Calculated properties

Compound & Space group & System & Functional & Remark & Result & experiment \\
\hline
gold gallium chloride (AuGaCl$_{4}$) & P$\bar{1}$ & - & SCAN+rVV10 & - & calculated lowest direct bandgap 2.886 eV & - \\
TaOBr$_{3}$ & Aem2 & - & HSE06+D3 & - & mean atomic volume 36 Å^3/atom & - \\
SnPtS$_{3}$Te & P3m1 & -1.6% axial strain in the [11$\bar{2}$0] direction & vdW-DF3-opt1 & - & DOS within ~0.2 eV of E$_{F}$ 0.280 states/eV per atom & - \\
rutile VO2 & P42/mnm & +3% uniaxial strain along [110], other dimensions held & PBEsol & - & total magnetic moment per atom 0.3 μ_B/atom & - \\
Ti$_{2}$PtAl$_{3}$ intermetallic & P6$_{3}$/mmc & - & MACE-MPA-0 (machine-learned potential) & - & mean atomic volume 16 Å^3/atom & - \\
BN & R3m & - & HSE06 & - & calculated band gap 6.6 eV & BN (phase not stated): band gap = 6.4 eV (300 K, indirect) \\
Au & Fm-3m & -2.4% uniaxial strain along [110] & PET-OMat-S (machine-learned potential) & - & elastic strain energy -0.065 meV/atom; uniaxial stress (tension positive) -1.208 GPa & - \\
WPt$_{4}$ intermetallic & I4/m & +2.4% (110) biaxial strain, out-of-plane dimension fixed & OFR2 & - & calculated band gap 0.0 eV & - \\
CrPd$_{4}$Au$_{3}$ intermetallic & I4/mmm & - & PET-OMat-S (machine-learned potential) & - & lowest ω$_{opt}$(Γ) (< 0 if imaginary) 76.84 cm^-1 & - \\
MoGa$_{12}$ intermetallic & Im$\bar{3}$ & - & PBEsol & without LO-TO splitting & top zone-centre optical mode 216 cm^-1 & - \\
hafnium titanium tin sulfide (HfTi$_{2}$SnS$_{8}$) & P3m1 & external pressure of 2 GPa & HSE06+D3 & - & mean atomic volume 20 Å^3/atom & - \\
Zr5NbC2As2 & Amm2 & on the lattice of Ti5NbC2As2 & TM & - & calculated band gap 0.0 eV & - \\